DFT results

Q: What does r²SCAN with HSE06 band edges give for an interstitial H atom (H_i) in ilmenite-type CuVO3 [R-3, no. 148] (Δμ at the growth limit of lowest defect ΔHf)?
A: The formation energy with Fermi level in mid gap is 0.82 eV.

Task: estimate the r²SCAN+rVV10 with HSE06 band edges result for a missing Te atom (v_Te) in mercury zinc telluride HgZn3Te4 [Pmn21, no. 31] (2a site (0, 0.16, 0.39), most favorable growth conditions for the defect) (remark: further charges may be stable).
Answer: formation energy with Fermi level in mid gap 1.76 eV